Q: What does transition-state theory on optB88-vdW//r2SCAN+rVV10 give for the reaction HfCl4 → HfCl3* + Cl* at a full inhibitor layer of ethanol (bound by EtOH + OH* → C2H5O* + H2O; 5.9 per nm²), less one molecule per cell, on OH-terminated amorphous HfO$_2$ (6.7 OH nm⁻²) (1.19 nm² supercell, gas pressure 10 Pa) (remark: not checked against measurements; one patch of a glass that a learned potential made; the top may be a constrained point on the way into the layer; with estimated vibrations)?
A: The lg(k/s⁻¹) for the reaction starting from the adsorbed state, 250 °C is 10.4.

Q: What does transition-state theory on optB88-vdW//r2SCAN+rVV10 give for the reaction Mo(cht)(CO)3 → MoC10H8O3* (in which its C bonds to the surface's N; Mo(cht)(CO)3 = tricarbonyl(cycloheptatriene)molybdenum) on TiN(100) (clean surface) (1.16 nm² supercell, gas pressure 10 Pa) (remark: r2SCAN+rVV10 missed its lab check on sticking probabilities; the adsorbed molecule has a nearly broken bond; with estimated vibrations)?
A: The lg(k/s⁻¹) for the reaction starting from the adsorbed state, 250 °C is -0.1.

Task: estimate the transition-state theory on HSE06-D3(BJ)//r2SCAN+rVV10 result for the reaction SiHCl3 → SiHCl2* + Cl* on OH-terminated amorphous Al$_2$O$_3$ (7.2 OH nm⁻²) (1.11 nm² supercell, gas pressure 10 Pa) (remark: r2SCAN+rVV10 missed its lab check on sticking probabilities; includes a surface proton's move; one patch of a glass that a learned potential made; other bonds change too; the slab has a lower form; with estimated vibrations).
Answer: lg(k/s⁻¹) for the reaction starting from the adsorbed state, 250 °C 10.7

Task: estimate the transition-state theory on ωB97M-V//r2SCAN+rVV10 result for the reaction Ru(PhEt)(Et-chd) → Ru(PhEt)* + Et-chd (Ru(PhEt)(Et-chd) = (1-ethyl-1,4-cyclohexadiene)(ethylbenzene)ruthenium) on β-Si3N4(0001) with 6.0 OH and 6.0 NH per nm² (1.50 nm² cell, gas at 10 Pa) (remark: r2SCAN+rVV10 missed its lab check on sticking probabilities; a lower path may exist; from a constrained structure, not a true saddle; the slab has a lower form; with estimated vibrations).
Answer: lg(k/s⁻¹) for the reaction starting from the adsorbed state, 250 °C -14.3

Q: What does transition-state theory on optB88-vdW//r2SCAN+rVV10 give for the reaction O-[C3H9Si]* + CoCp2 → O-Co(C5H5)* + [C3H9Si]C5H5 (CoCp2 = bis(cyclopentadienyl)cobalt) at a full inhibitor layer of (dimethylamino)trimethylsilane (bound by SiMe3(NMe2) + H* → SiC3H9* + C2H7N; 0.7 per nm²) on methylated amorphous SiO2 (a model of SiOCH), with 2.8 Si-CH3 and 1.4 OH per nm² (1.45 nm² cell, gas at 10 Pa) (remark: not checked against measurements; a higher saddle may lie on the way; from a constrained structure, not a true saddle; one patch of a glass that a learned potential made; the slab may have a lower form; with estimated vibrations)?
A: The lg(k/s⁻¹) for the reaction starting from the adsorbed state, 250 °C is -14.1.

Task: estimate the transition-state theory on rev-vdW-DF2//r2SCAN+rVV10 result for the reaction [C6H4N3]* + Hf(NMe2)4 → NMe2* + [C6H4N3]Hf(NMe2)3* (Hf(NMe2)4 = tetrakis(dimethylamido)hafnium) at a full inhibitor layer of benzotriazole (bound by benzotriazole → C6H4N3* + ½ H2; 4.7 per nm²) on bare Cu(111) (1.48 nm² cell, gas at 10 Pa) (remark: not checked against measurements; a structure isn't fully relaxed; from a constrained structure, not a true saddle; with estimated vibrations).
Answer: lg(k/s⁻¹) for the reaction starting from the adsorbed state, 250 °C -43.5

Task: estimate the transition-state theory on optB88-vdW//r2SCAN+rVV10 result for the reaction [C2H3O2]* + Hf(NMe2)4 → NMe2* + [C2H3O2]Hf(NMe2)3* (Hf(NMe2)4 = tetrakis(dimethylamido)hafnium) at a full inhibitor layer of acetic acid (bound by AcOH → C2H3O2* + ½ H2; 7.6 per nm²), less one molecule per cell, on clean Ru(0001) (1.57 nm² supercell, gas pressure 10 Pa) (remark: not checked against measurements; with estimated vibrations).
Answer: lg(k/s⁻¹) for the reaction starting from the adsorbed state, 250 °C -11.7

Task: estimate the transition-state theory on rev-vdW-DF2//r2SCAN+rVV10 result for the reaction Mo(C6H6)2 → C12H11Mo* + H* (by C-H scission) at a full inhibitor layer of acetylacetone (enol) (bound by Hacac → C5H7O2* + ½ H2; 2.7 per nm²) on clean W(110) (1.48 nm² supercell, gas pressure 10 Pa) (remark: not checked against measurements; from a constrained structure, not a true saddle; the top may be a constrained point on the way into the layer; with estimated vibrations).
Answer: lg(k/s⁻¹) for the reaction starting from the adsorbed state, 250 °C -18.4